gaseous V(SH)4⁻, triplet, anion of: tetrakis(sulfanyl)vanadium
functional: ωB97X-D3(BJ)
V-S distance (center to ligand): 2.313 Å
smallest S-V-S angle: 101 degrees
largest S-V-S angle: 114 degrees

gaseous V(SH)⁻, quartet, anion of: (sulfanyl)vanadium
functional: ωB97X-D3(BJ)
V-S distance: 2.408 Å